Computed values

Formula, Symmetry, System, Theory, Result
Si2GeC, P63mc, "+4.5% biaxial strain in the (0001) plane, other dimensions held", DFT-PBE, mean nearest-neighbour distance 2.099 Å; minimum first-shell coordination distance d_min of Ge 2.337 Å; distance from Ge to its farthest first-shell neighbor 2.432 Å
RuCoNiGe6, P3m1, +5.4% shear strain between [1-100] and [0001], DFT-PBEsol, mean nearest-neighbour distance 2.427 Å; minimum first-shell coordination distance d_min of Ru 2.470 Å; distance from Ru to its farthest first-shell neighbor 2.593 Å
SrN2, I4/mmm, on the lattice of CaN2, DFT-PBEsol, mean nearest-neighbour distance 1.602 Å; average of the 10 shortest interatomic distances from the Sr site 2.532 Å
MnTe, -, "sheet, on the lattice of CuTe", DFT-PBE, mean nearest-neighbour distance 2.548 Å; geometric thickness (center to center of the outermost atoms) 3.626 Å; average of the 8 shortest interatomic distances from the Mn site 2.599 Å
Al2ScBN4, P3m1, on the lattice of GaAl2BN4, DFT-PBE, mean nearest-neighbour distance 1.764 Å; average of the 4 shortest interatomic distances from the Sc site 1.984 Å
VTiNb2O8, Cm, "-2.4% biaxial strain in the (001) plane, other dimensions held", DFT-PBEsol, mean nearest-neighbour distance 1.868 Å; minimum first-shell coordination distance d_min of V 1.826 Å; distance from V to its farthest first-shell neighbor 2.172 Å
ordered W0.75Mo0.25Se2, Imm2, "-4.5% biaxial strain in the (010) plane, other dimensions held", PBE+D3(BJ), mean nearest-neighbour distance 2.507 Å; minimum first-shell coordination distance d_min of Mo 2.502 Å; distance from Mo to its farthest first-shell neighbor 2.504 Å
CoTe2, -, "nanosheet, +2% biaxial strain in its plane", DFT-PBE, mean nearest-neighbour distance 2.561 Å; geometric thickness (center to center of the outermost atoms) 2.831 Å; minimum first-shell coordination distance d_min of Te 2.561 Å; distance from Te to its farthest first-shell neighbor 2.561 Å
PtHfS2Se2, Pm, +6.75% shear strain between [010] and [100], PBE+D3(BJ), mean nearest-neighbour distance 2.475 Å; minimum first-shell coordination distance d_min of Se 2.527 Å; distance from Se to its farthest first-shell neighbor 2.727 Å
Sb2Te3, -, nanosheet, DFT-PBE, mean nearest-neighbour distance 2.929 Å; geometric thickness (center to center of the outermost atoms) 6.518 Å; unit-cell edge length a 4.296 Å; b-axis lattice constant 10.78 Å; mean first-shell distance ⟨R⟩ for the Te site 3.099 Å
KYHf2O6, Amm2, on the lattice of KLaHf2O6, DFT-r2SCAN, mean nearest-neighbour distance 2.136 Å; average of the 11 shortest interatomic distances from the Y site 2.746 Å
ReHf, P-6m2, on the lattice of HfMn, DFT-PBE, mean nearest-neighbour distance 2.835 Å; average of the 12 shortest interatomic distances from the Re site 2.943 Å